Ca2BrCl3 in Pm | DFT (PBEsol) | average volume per atom 28.5 A^3/atom
Ru2ThGe2 in I4/mmm | DFT (PBEsol) | average volume per atom 17.8 A^3/atom